{"formula": "YTi2Pd9", "sg": "P4/mmm", "case": "Cu substituting for Pd (site 4 of 4), 1 in 18", "xc": "HSE06", "density of electronic states g(E) within roughly 0.4 eV on either side of the Fermi level [states/eV per atom]": 0.149}